Simulation summary

As1 Mg1 O6 V1 (No. 8); DFT (PBEsol); average distance between V and its 5 nearest neighbours 1.822 Å; average distance between As and its 5 nearest neighbours 1.796 Å